Crystal	Case	Method	Remark	Result
Ni_6/SiO2(101) (α-cristobalite, 2.4 OSiMe3 nm⁻², 2.4 OH nm⁻²)	most stable configuration found, no reaction with the surface	r2SCAN+rVV10	this method missed its lab check; may include a change of the surface itself; an atom lies within the surface; includes the cost of raising sunken adatoms to the surface; rests on an intact structure that is metastable against reacting with the surface	energy gain per atom on clustering of isolated adatoms (positive if clustering is favourable) 1.17 eV; detachment energy of one atom to an isolated adatom 1.54 eV
Ru_3/(2×1)-O/Mo(110) (θ_O = 0.5 ML, O at 3-fold hollow sites)	lowest-energy isomer located, incl. any surface reaction	DFT-PBEsol	the same calculation in r2SCAN+rVV10 missed its lab check; may include a change of the surface itself; it reacts with the surface, and a lower structure may well be missing	energy gain per atom on clustering of isolated adatoms (positive if clustering is favourable) 0.31 eV
Nb_2 cluster on a 1T-SnS2 monolayer	lowest-energy isomer located, incl. any surface reaction	DFT-PBEsol	the same calculation in r2SCAN+rVV10 missed its lab check; it reacts with the surface, and a lower structure may well be missing	energy gain per atom on clustering of isolated adatoms (positive if clustering is favourable) 0.69 eV; ΔE per atom relative to bulk metal 0.16 eV
cluster of 4 Mg atoms on the 2×1-reconstructed Si(100) surface with one H adsorbed on each dimer atom	most stable configuration found, no reaction with the surface	HSE06+D3(BJ)//r2SCAN+rVV10	the same calculation in r2SCAN+rVV10 missed its lab check; the intact adatom is only metastable; rests on an intact structure that is metastable against reacting with the surface; the program warned about an electronic state	energy gain per atom on clustering of isolated adatoms (positive if clustering is favourable) 0.25 eV
clean GaAs(110) surface with an adsorbed W_2 cluster	lowest-energy isomer located, incl. any surface reaction	HSE06+D3(BJ)//r2SCAN+rVV10	the same calculation in r2SCAN+rVV10 missed its lab check; may include a change of the surface itself; an atom lies within the surface; it reacts with the surface, and a lower structure may well be missing	energy gain per atom on clustering of isolated adatoms (positive if clustering is favourable) 0.66 eV